1. wz-AlN:Sr,Zr with 8.33% Sr and 8.33% Zr as percentages of all cation sites, stress-free, one quasi-random Al40Sr4Zr4N48 cell: r²SCAN+rVV10 static permittivity perpendicular to c (at fixed strain) 9.40, static permittivity along c (at fixed strain) 11.77
2. wurtzite Zn0.67Mg0.33O doped with Al (4.17% of cation sites), charge-compensated by cation vacancies (2.08% of cation sites), stress-free, one quasi-random Zn29Mg16Al2O48 cell: DFT (LDA) (remark: not checked against measurements) static permittivity perpendicular to c (at fixed strain) 7.52, static permittivity along c (at fixed strain) 8.71
3. wz-GaN:Ca,Ti with 16.7% Ca and 16.7% Ti as percentages of all cation sites, (0001) film at -2% biaxial strain, one quasi-random Ga32Ca8Ti8N48 cell: r²SCAN+rVV10 (remark: not checked against measurements) static permittivity perpendicular to c (at fixed strain) 11.26, static permittivity along c (at fixed strain) 13.24
4. wurtzite AlN with 41.7% Y on the cation sublattice, stress-free, one quasi-random Al28Y20N48 cell: DFT (LDA) static permittivity perpendicular to c (at fixed strain) 11.31, static permittivity along c (at fixed strain) 14.92
5. wz-AlN:Ca,Si with 8.33% Ca and 8.33% Si as percentages of all cation sites, (0001) film at -1% biaxial strain, one quasi-random Al40Ca4Si4N48 cell: DFT (LDA) (remark: not checked against measurements) static permittivity perpendicular to c (at fixed strain) 8.56, static permittivity along c (at fixed strain) 10.24
6. wurtzite Zn0.67Mg0.33O with Y on 12.5% of the cation sites and compensating vacancies on 6.25% of the cation sites, stress-free, one quasi-random Zn23Mg16Y6O48 cell: DFT-HSE06 (remark: not checked against measurements) static permittivity perpendicular to c (at fixed strain) 7.83, static permittivity along c (at fixed strain) 11.64
7. wurtzite AlN doped with Si (6.25% of cation sites), charge-compensated by cation vacancies (2.08% of cation sites), (0001) film at +1% biaxial strain, one quasi-random Al44Si3N48 cell: DFT (LDA) (remark: not checked against measurements) static permittivity perpendicular to c (at fixed strain) 8.41, static permittivity along c (at fixed strain) 9.98
8. wurtzite Al0.75Sc0.25N with 4.17% B on the cation sublattice, stress-free, one quasi-random Al34Sc12B2N48 cell: DFT (LDA) static permittivity perpendicular to c (at fixed strain) 9.71, static permittivity along c (at fixed strain) 13.10
9. wurtzite AlN with 16.7% Cr on the cation sublattice, stress-free, one quasi-random Al40Cr8N48 cell: DFT-r2SCAN (remark: the gap is narrow, which makes responses unsure) static permittivity perpendicular to c (at fixed strain) 11.68, static permittivity along c (at fixed strain) 13.26
10. wurtzite AlN with 33.3% In on the cation sublattice, (0001) film at +2% biaxial strain, one quasi-random Al32In16N48 cell: DFT-r2SCAN (remark: not checked against measurements) static permittivity perpendicular to c (at fixed strain) 9.61, static permittivity along c (at fixed strain) 10.96
11. wurtzite AlN with Mg on 25% of the cation sites and Ta on 12.5% of the cation sites, (0001) film at +3% biaxial strain, one quasi-random Al30Mg12Ta6N48 cell: DFT-PBEsol (remark: not checked against measurements) static permittivity perpendicular to c (at fixed strain) 9.97, static permittivity along c (at fixed strain) 14.97
12. wz-AlN:Mg,Ta with 16.7% Mg and 8.33% Ta as percentages of all cation sites, (0001) film at -3% biaxial strain, one quasi-random Al36Mg8Ta4N48 cell: DFT-r2SCAN (remark: not checked against measurements) static permittivity perpendicular to c (at fixed strain) 8.16, static permittivity along c (at fixed strain) 9.60